Calculated properties

lutetium nickel boride (LuNi3B2) [P6/mmm, No. 191] / r2SCAN meta-GGA / formation energy: -0.50 eV atom⁻¹